Computed values

## KHS (space group Cmcm), sulfur-site arsenic (As_{S}), sublattice concentration 1/8
BEEF-vdW results
M_tot per cell: 1 μB
maximum local spin moment: 0.366 μB

## AuRbTe (11-20) surface (space group P6_3/mmc), slab thickness = 9.4 Å
WC results
theoretical E_g (direct): 1.729 eV

## Sr2Pb (space group Pnma), (001) surface, 15.1 Å film
HISS+SOC results
remark: doubtful: the gap is so narrow that the bands may be crossed or inverted
theoretical E_gap: 0.06 eV

## MnMg11B4N12 (space group Cm), dopants on nearby sites
GGA-PBEsol results
remark: doubtful: the reference from which the result counts may be unsound
pairwise interaction energy ΔE_int (positive = repulsive): -0.968 eV

## Zr2O (space group P-3m1), neutral oxygen vacancy (V_{O}), supercell of 27 atoms, under oxygen-rich conditions
HSE results
remark: doubtful: it includes the strain energy of another functional's geometry
formation energy E_f: 5.09 eV

## SnAlS2 (100) surface (space group I4/mcm), slab thickness = 15.6 Å
optB86b-vdW results
theoretical E_gap: 0.00 eV

## NiAuTe4 (space group P2/m), Al substituting for Au, 1 in 4
PBEsol+DMFT results
largest persistent d-electron local moment in the paramagnet: 0.120 μB
max. instantaneous d moment: 1.021 μB

## PdMnTe2 (space group R3m), nanosheet, 1L
HSE results
DOS near E_F (about ±0.2 eV): 0.380 states/eV per atom
spin polarisation of the electronic states near the Fermi level: 31.55 %
maximum local spin moment: 4.359 μB